Task: estimate the PET-OMat-S (machine-learned potential) result for Cd5SSe2Te2 [R3m] (-4.5% biaxial strain in the (0001) plane, other dimensions held).
Answer: strain energy Es 41.23 meV/atom and ⟨σ∥⟩ (tension positive) -5.124 GPa

Task: estimate the LDA result for Sn2Ti2S7Se [P3m1] (+2.4% uniaxial strain along [1-100]).
Answer: strain energy Es 4.446 meV/atom and tension-positive uniaxial stress 2.908 GPa

Q: What does PET-OMAD-S (machine-learned potential) give for Bi2Cd2S4IBr [Cm] (+3.6% biaxial strain in the (001) plane)?
A: The strain energy Es is 11.92 meV/atom and the ⟨σ∥⟩ (tension positive) is 1.981 GPa.

Q: What does PBEsol give for GST124 (GeSb2Te4) [R-3m] (+0.5% biaxial strain in the (0001) plane)?
A: The strain energy Es is 0.350 meV/atom and the ⟨σ∥⟩ (tension positive) is 0.321 GPa.

Q: What does MACE-MPA-0+D3(BJ) (machine-learned potential) give for wurtzite MgTe [P63mc] (-4.5% biaxial strain in the (0001) plane, other dimensions held)?
A: The strain energy Es is 47.11 meV/atom and the ⟨σ∥⟩ (tension positive) is -5.615 GPa.

Task: estimate the PET-OMat-S (machine-learned potential) result for NiPdPtFe [Pmmm] (+1.2% biaxial strain in the (010) plane).
Answer: strain energy Es 2.604 meV/atom and ⟨σ∥⟩ (tension positive) 2.507 GPa

Task: estimate the PBEsol result for CdHgSeTe [Pmm2] (-3% biaxial strain in the (010) plane).
Answer: strain energy Es 12.32 meV/atom and ⟨σ∥⟩ (tension positive) -2.044 GPa

Task: estimate the PET-OMat-S (machine-learned potential) result for CrAgCs2Cl6 [P-3m1] (+2% uniaxial strain along [11-20], other dimensions held).
Answer: strain energy Es 0.745 meV/atom and tension-positive uniaxial stress 0.359 GPa